When Ti on the Hf site (15-fold site) in Hf5AlSn2 (C2/c) (1 in 20) is calculated with HSE06, the DOS within ~0.4 eV of E_F is 0.614 states/eV per atom.